amorphous mixed oxide of indium, gallium and zinc in the atomic proportions 1:2:1, O atom (bonded to 1 In, 1 Ga and 1 Zn at 1.81 to 2.12 Å), defect-free, melt-quenched sample 5 | LAK on r2SCAN geometries (remark: such values missed their lab check; a learned potential made the glass) | ¹⁷O C_Q 3.58 MHz
amorphous Ga-Zn-O with Ga:Zn = 1:1, O atom (neighbours Ga at 1.94 Å (which has 4 O), Zn at 2.01 Å (4 O), Zn at 2.04 Å (4 O), Ga at 2.14 Å (4 O); 2.61 Å from the defect) at an O vacancy (charge 0; the missing O was bonded to 3 Ga; nearest metals Ga at 1.6 Å, Ga at 1.7 Å, Ga at 2.4 Å, Zn at 3.0 Å and Zn at 3.4 Å) | LAK on r2SCAN geometries (remark: such values missed their lab check; a learned potential made the glass) | ¹⁷O C_Q 1.44 MHz | quadrupole asymmetry parameter η 0.32
amorphous In-Ga-O with In:Ga = 2:1, O atom (bonded to 2 In and 2 Ga at 1.84 to 2.31 Å), defect-free, melt-quenched sample 8 | r2SCAN with semicore states (remark: such values missed their lab check; a learned potential made the glass) | ¹⁷O C_Q -1.59 MHz
amorphous In-Zn-O with In:Zn = 2:1, O atom (bonded to 3 In and 1 Zn at 2.09 to 2.24 Å), defect-free, melt-quenched sample 7 | LAK on r2SCAN geometries (remark: such values missed their lab check; a learned potential made the glass) | ¹⁷O C_Q 3.64 MHz
a-InGaZnO4 (low density, 5.53 g/cc), O atom (bonded to 2 In and 1 Zn; 2.82 Å from the defect) at an O vacancy with one H 2.6 Å away (charge -1; as H on metal; the missing O was bonded to 2 In and 1 Zn; the metals nearest to the vacant site are In at 1.5 Å, In at 1.9 Å, Zn at 3.3 Å, Zn at 3.4 Å and Zn at 3.5 Å) | HSE06 on r2SCAN geometries (remark: such values missed their lab check; a learned potential made the glass; the structure isn't a minimum in HSE06; metals trap two of the electrons, and in HSE06 such forms are almost never as stable as charge +1) | ¹⁷O C_Q 3.59 MHz
In2O3 (amorphous), O atom (of a hydroxyl; neighbours In at 2.10 Å (which has 6 O), In at 2.27 Å (6 O), In at 2.48 Å (7 O); H at 0.973 Å; 0.97 Å from the defect) at interstitial H (charge +1; as a hydroxyl; nearest metals In at 2.4 Å, In at 2.4 Å, In at 2.5 Å, In at 2.7 Å and In at 3.5 Å) | r2SCAN (remark: such values missed their lab check; a learned potential made the glass; the structure isn't a minimum in HSE06) | ¹⁷O C_Q -5.73 MHz | quadrupole asymmetry parameter η 0.64
amorphous Ga-Zn-O with Ga:Zn = 2:1, O atom (bonded to 3 Ga; 3.01 Å from the defect) at an O vacancy with one H 3.4 Å away (charge +1; as H on metal; the missing O was bonded to 2 Ga and 1 Zn; the metals nearest to the vacant site are Ga at 1.7 Å, Ga at 2.0 Å, Zn at 2.1 Å, Ga at 3.3 Å and Zn at 3.4 Å) | r2SCAN (remark: such values missed their lab check; a learned potential made the glass) | ¹⁷O C_Q 4.32 MHz | quadrupole asymmetry parameter η 0.57
amorphous In-Zn-O with In:Zn = 5:1, O atom (bonded to 3 In and 1 Zn; 3.85 Å from the defect) at interstitial H (charge -1; as a hydroxyl; nearest metals In at 2.6 Å, In at 2.7 Å, In at 2.7 Å, In at 3.0 Å and In at 3.1 Å) | LAK on r2SCAN geometries (remark: such values missed their lab check; a learned potential made the glass; it may ionize in a larger cell; metals trap two of the electrons, and in HSE06 such forms are almost never as stable as charge +1; includes a lasting rearrangement of the glass) | ¹⁷O C_Q -2.93 MHz
amorphous Ga-Zn-O with Ga:Zn = 1:2, O atom (bonded to 1 Ga and 2 Zn; to 1 Ga and 3 Zn without the defect; 2.89 Å from the defect) at an O vacancy (charge 0; the missing O was bonded to 1 Ga and 3 Zn; nearest metals Zn at 1.4 Å, Zn at 1.8 Å, Zn at 1.8 Å, Ga at 3.2 Å and Zn at 3.2 Å) | HSE06 on r2SCAN geometries (remark: such values missed their lab check; a learned potential made the glass; includes a lasting rearrangement of the glass; the sign means little, as η is near 1) | ¹⁷O C_Q -3.98 MHz
amorphous In-Ga-Zn oxide (In:Ga:Zn = 2:3:1), O atom (bonded to 2 In and 1 Ga at 1.86 to 2.22 Å), defect-free, quenched sample 4 | LAK on r2SCAN geometries (remark: such values missed their lab check; a learned potential made the glass) | ¹⁷O C_Q 3.21 MHz
amorphous Ga-Zn-O with Ga:Zn = 5:1, O atom (of a hydroxyl; neighbours Ga at 2.08 Å (which has 6 O), Zn at 2.08 Å (3 O), Ga at 2.18 Å (5 O); H at 0.997 Å; 1.0 Å from the defect) at interstitial H (charge -1; as a hydroxyl; nearest metals Zn at 2.2 Å, Ga at 2.6 Å, Ga at 2.7 Å, Ga at 2.8 Å and Ga at 2.9 Å) | r2SCAN (remark: such values missed their lab check; a learned potential made the glass; metals trap two of the electrons; includes a lasting rearrangement of the glass) | ¹⁷O C_Q -4.31 MHz | quadrupole asymmetry parameter η 0.36
amorphous In-Ga-O with In:Ga = 1:2, O atom (bonded to 2 In and 2 Ga at 1.85 to 2.25 Å), defect-free, melt-quenched sample 4 | r2SCAN with semicore states (remark: such values missed their lab check; a learned potential made the glass) | ¹⁷O C_Q 2.02 MHz
amorphous In-Ga-O with In:Ga = 1:1, O atom (bonded to 1 In and 2 Ga; 3.00 Å from the defect) at interstitial H (charge -1; as H on metal; nearest metals Ga at 1.7 Å, In at 1.9 Å, Ga at 2.9 Å, Ga at 3.0 Å and In at 3.5 Å) | HSE06 on r2SCAN geometries (remark: such values missed their lab check; a learned potential made the glass; usually not the lowest form at this charge) | ¹⁷O C_Q 5.43 MHz
amorphous In-Ga-Zn oxide (In:Ga:Zn = 2:1:1), O atom (bonded to 1 In and 2 Ga; 2.79 Å from the defect) at an O vacancy with one H 2.6 Å away (charge -1; as H on metal; the missing O was bonded to 1 In, 1 Ga and 2 Zn; the metals nearest to the vacant site are Ga at 1.6 Å, In at 1.7 Å, Zn at 2.2 Å, Zn at 2.3 Å and Zn at 3.6 Å) | HSE06 on r2SCAN geometries (remark: such values missed their lab check; a learned potential made the glass; metals trap two of the electrons, and in HSE06 such forms are almost never as stable as charge +1) | ¹⁷O C_Q 4.07 MHz
amorphous In-Ga-O with In:Ga = 1:5, O atom (bonded to 1 In and 2 Ga; 2.65 Å from the defect) at interstitial H (charge +1; as a hydroxyl; nearest metals Ga at 2.3 Å, Ga at 2.5 Å, Ga at 2.6 Å, Ga at 3.0 Å and Ga at 3.2 Å) | LAK on r2SCAN geometries (remark: such values missed their lab check; a learned potential made the glass; the sign means little, as η is near 1) | ¹⁷O C_Q -4.66 MHz
amorphous mixed oxide of indium, gallium and zinc in the atomic proportions 1:1:2, O atom (bonded to 2 Ga and 1 Zn; 3.97 Å from the defect) at interstitial H (charge +1; as a hydroxyl; nearest metals Zn at 2.3 Å, Zn at 2.4 Å, Ga at 2.8 Å, Zn at 3.1 Å and Ga at 3.2 Å) | r2SCAN (remark: such values missed their lab check; a learned potential made the glass) | ¹⁷O C_Q 5.25 MHz | quadrupole asymmetry parameter η 0.82
amorphous mixed oxide of indium, gallium and zinc in the atomic proportions 10:1:1, O atom (bonded to 3 In; to 4 In without the defect; 3.91 Å from the defect) at interstitial H (charge +1; as a hydroxyl; nearest metals In at 2.4 Å, In at 2.6 Å, In at 2.7 Å, In at 2.8 Å and In at 3.1 Å) | r2SCAN (remark: such values missed their lab check; a learned potential made the glass) | ¹⁷O C_Q 3.94 MHz | quadrupole asymmetry parameter η 0.22
amorphous mixed oxide of indium, gallium and zinc in the atomic proportions 1:3:2, O atom (bonded to 1 In, 1 Ga and 1 Zn; 3.75 Å from the defect) at interstitial H (charge +1; as a hydroxyl; nearest metals Zn at 2.4 Å, In at 2.5 Å, Zn at 2.6 Å, Ga at 2.8 Å and Zn at 3.5 Å) | r2SCAN (remark: such values missed their lab check; a learned potential made the glass) | ¹⁷O C_Q 5.40 MHz | quadrupole asymmetry parameter η 0.56
amorphous In-Ga-Zn oxide (In:Ga:Zn = 1:4:1), O atom (bonded to 2 In and 1 Ga at 1.87 to 2.15 Å), defect-free, quenched sample 5 | LAK on r2SCAN geometries (remark: such values missed their lab check; a learned potential made the glass) | ¹⁷O C_Q 6.60 MHz
Ga2O3 (amorphous), O atom (bonded to 3 Ga; 3.63 Å from the defect) at an O vacancy with one H 2.5 Å away (charge -1; as H on metal; the missing O was bonded to 3 Ga; the metals nearest to the vacant site are Ga at 1.1 Å, Ga at 1.6 Å, Ga at 2.5 Å, Ga at 3.1 Å and Ga at 3.4 Å) | LAK on r2SCAN geometries (remark: such values missed their lab check; a learned potential made the glass; metals trap two of the electrons) | ¹⁷O C_Q 4.06 MHz
amorphous In-Ga-Zn oxide (In:Ga:Zn = 1:3:6), O atom (bonded to 2 Ga and 2 Zn; to 2 Ga and 1 Zn without the defect; 2.80 Å from the defect) at an O vacancy (charge 0; the missing O was bonded to 2 Ga and 1 Zn; nearest metals Ga at 1.0 Å, Ga at 2.0 Å, Zn at 2.4 Å, Zn at 3.1 Å and Zn at 3.6 Å) | HSE06 on r2SCAN geometries (remark: such values missed their lab check; a learned potential made the glass) | ¹⁷O C_Q -4.03 MHz
amorphous In-Zn-O with In:Zn = 1:2, O atom (bonded to 1 In and 3 Zn; 3.88 Å from the defect) at an O vacancy (charge +2; the missing O was bonded to 3 In and 1 Zn; nearest metals In at 2.2 Å, Zn at 2.2 Å, In at 2.5 Å, In at 2.5 Å and Zn at 3.2 Å) | r2SCAN (remark: such values missed their lab check; a learned potential made the glass; includes a lasting rearrangement of the glass) | ¹⁷O C_Q -1.01 MHz | quadrupole asymmetry parameter η 0.39
amorphous Ga-Zn-O with Ga:Zn = 1:5, O atom (bonded to 4 Zn; 3.11 Å from the defect) at interstitial H (charge +1; as a hydroxyl; nearest metals Zn at 2.5 Å, Zn at 2.5 Å, Ga at 2.7 Å, Zn at 2.9 Å and Zn at 3.3 Å) | HSE06 on r2SCAN geometries (remark: such values missed their lab check; a learned potential made the glass) | ¹⁷O C_Q 3.17 MHz
amorphous mixed oxide of indium, gallium and zinc in the atomic proportions 3:2:1, O atom (bonded to 1 In and 2 Ga; 3.97 Å from the defect) at interstitial H (charge +1; as a hydroxyl; nearest metals Ga at 2.5 Å, In at 2.7 Å, Zn at 2.8 Å, Ga at 3.1 Å and In at 3.1 Å) | HSE06 on r2SCAN geometries (remark: such values missed their lab check; a learned potential made the glass; includes a lasting rearrangement of the glass) | ¹⁷O C_Q 4.93 MHz